compound	space group	theory	volume [Å³ per atom]
Ta2PdAl3	P6_3/mmc	PBEsol	15.2
Ge4TeSe3	R-3m	rVV10	26.6
Nb2Te3	P2_1/m	PET-OMAD-S (machine-learned potential)	23.8
Pt2TeSe3	Pmc21	PBEsol	21.0
Ni2AuAgSn4	C2/m	r²SCAN+rVV10	19.4
TaNi2Te3	P2_1/m	r²SCAN+rVV10	22.7
Mg7CdSi4	P-43m	PBEsol	21.0
Na2AgAsS4	I-4	SevenNet-l3i5 (machine-learned potential)	23.8